DFT results

GGA-PBEsol run on Sc2InAlN4 (Cm) finished: ε_s = 41.1
sX-LDA run on C10H8Br2Cl2N2Pd (P-1), at a pressure of 2 GPa finished: calculated min. direct gap = 3.458 eV